DFT results

Calculations on Ir2PtGe4 in C2/m with PET-OMat-S (machine-learned potential) yield a mean atomic volume of 18.3 Å^3/atom.